First-principles data

- Sn3Se4 (C2/m), (110) surface, 7.6 Å film: HSE06 (remark: doubtful: it includes the strain energy of another functional's geometry) specific surface energy 0.18 J/m^2